Computed values

- MgTi4AlN2 [P-6m2, #187]: r²SCAN mean Bader basin volume (Mg) 8.0 Å³, mean Bader basin volume (Ti) 14.3 Å³, mean Bader basin volume (Al) 21.1 Å³, mean Bader basin volume (N) 11.5 Å³
- CuAlSi [F-43m, #216]: r²SCAN mean Bader basin volume (Cu) 18.5 Å³, mean Bader basin volume (Al) 6.8 Å³, mean Bader basin volume (Si) 19.1 Å³
- AgAu5In [C2/c, #15]: r²SCAN mean Bader basin volume (Ag) 17.7 Å³, mean Bader basin volume (Au) 19.9 Å³, mean Bader basin volume (In) 17.5 Å³
- YCoRu2C [P4/mmm, #123]: r²SCAN mean Bader basin volume (Y) 12.9 Å³, mean Bader basin volume (Co) 12.2 Å³, mean Bader basin volume (Ru) 17.1 Å³, mean Bader basin volume (C) 8.5 Å³
- HoMgSn [I4/mmm, #139]: r²SCAN mean Bader basin volume (Ho) 19.5 Å³, mean Bader basin volume (Mg) 10.3 Å³, mean Bader basin volume (Sn) 45.1 Å³
- C10H8CdN6S2 [Cmce, #64]: r2SCAN+rVV10 mean Bader basin volume (Cd) 15.0 Å³, mean Bader basin volume (C) 10.0 Å³, mean Bader basin volume (N) 16.0 Å³, mean Bader basin volume (H) 5.8 Å³, mean Bader basin volume (S) 31.7 Å³
- plutonium monophosphide [Fm-3m, #225]: r²SCAN mean Bader basin volume (Pu) 20.7 Å³, mean Bader basin volume (P) 26.2 Å³
- CaYGa2 [P4/mmm]: r²SCAN mean Bader basin volume (Ca) 14.6 Å³, mean Bader basin volume (Y) 17.4 Å³, mean Bader basin volume (Ga) 30.9 Å³
- C10H12BrNO3S [P2_1, #4]: r2SCAN+rVV10 mean Bader basin volume (C) 9.8 Å³, mean Bader basin volume (H) 6.4 Å³, mean Bader basin volume (O) 16.9 Å³, mean Bader basin volume (N) 11.6 Å³, mean Bader basin volume (S) 5.5 Å³, mean Bader basin volume (Br) 34.8 Å³
- Sc4IrPt2 [R-3m, #166]: r²SCAN mean Bader basin volume (Sc) 11.1 Å³, mean Bader basin volume (Ir) 24.8 Å³, mean Bader basin volume (Pt) 32.6 Å³
- Ti2Ta4C3As3 [C2/c, #15]: r²SCAN mean Bader basin volume (Ti) 9.0 Å³, mean Bader basin volume (Ta) 12.5 Å³, mean Bader basin volume (C) 12.4 Å³, mean Bader basin volume (As) 20.3 Å³
- RbNa2AgO2 [Pnnm, #58]: r²SCAN mean Bader basin volume (Rb) 26.2 Å³, mean Bader basin volume (Na) 9.4 Å³, mean Bader basin volume (Ag) 29.0 Å³, mean Bader basin volume (O) 19.6 Å³
- C14 VBe2 [P6_3/mmc, #194]: r²SCAN mean Bader basin volume (V) 11.7 Å³, mean Bader basin volume (Be) 7.6 Å³
- YIn2 [I4_1/amd, #141]: r²SCAN mean Bader basin volume (Y) 17.8 Å³, mean Bader basin volume (In) 29.2 Å³
- BaMn2O3 [Immm, #71]: r2SCAN+U mean Bader basin volume (Ba) 22.3 Å³, mean Bader basin volume (Mn) 10.8 Å³, mean Bader basin volume (O) 13.8 Å³
- Cs2RbSr2Br7 [I4/mmm, #139]: r2SCAN+rVV10 mean Bader basin volume (Cs) 42.8 Å³, mean Bader basin volume (Rb) 35.3 Å³, mean Bader basin volume (Sr) 18.3 Å³, mean Bader basin volume (Br) 46.6 Å³